Simulation summary

compound, symmetry, system, theory, remark, result
GeSb2SeTe3, R3m, "sheet, 2 layers", hybrid DFT (HSE06), -, computed smallest direct gap 0.154 eV
In5PAs3Sb, Cm, "point defect V_As[0] (site 2 of 3), 30-atom simulation cell", DFT (PBEsol), doubtful, net spin moment of the cell 0.241 μB; largest spin moment on one atom 0.012 μB
ZrTiO4, P21, "(001) surface, 15.2 Å film", vdW-DF-cx, -, ionization energy 4.18 eV
wulfenite (PbMoO4), -, "(001) surface plane, 15.4 Å thick film", DFT (PBE), -, ionization energy 7.20 eV